Ti6Al3CN2 (Cm) was studied in optB86b-vdW (remark: doubtful: it includes the strain energy of another functional's geometry), where its ΔE_mix vs. R3m Ti2AlN and R3m Ti2AlC equals -9.158 meV/atom.